Computed values

With r2SCAN+rVV10, we obtain for the reaction Hf-O + NH3 → Hf-NH2 + H-O of one molecule with one Hf-O bond in amorphous HfSiO4 (at one 2.11 Å bond picked as typical, with the attacked Hf bonded to 6 O, and the leaving O to 1 Si and 2 Hf at angles of 92° and 135° to the bond, with the molecule beside it, before it reacts) (remark: a learned potential made the glass) a distance of the departing oxygen atom from the attacked hafnium atom of 2.12 Å, a Hf–N distance (attacked atom to the molecule's N) of 2.30 Å, a separation between the incoming molecule's N and the transferred H of 1.02 Å and an interatomic distance between the departing O and the migrating H of 2.30 Å.

Calculations on the reaction Hf-O + H2 → Hf-H + H-O of one molecule with one Hf-O bond in a-HfO2 (at one 2.17 Å bond picked as typical, with the attacked Hf bonded to 7 O, and the leaving O to 4 Hf at angles of 101°, 106° and 130° to the bond, at the transition state) with r2SCAN+rVV10 (remark: a learned potential made the glass; the attacked bond doesn't fully break) yield a distance of the departing oxygen atom from the attacked hafnium atom of 2.15 Å, a Hf···H separation of the attacked centre and the guest molecule's attacking atom of 1.92 Å, a distance between the attacking H of the molecule and the transferred H of 1.54 Å and an interatomic distance between the departing O and the migrating H of 1.01 Å.